## In3GaTe6 (R3)
r2SCAN meta-GGA results
E_f: -0.29 eV per atom

## AlCu2Ca (P6_3/mmc, #194)
DFT (PBEsol) results
E_f: -0.24 eV per atom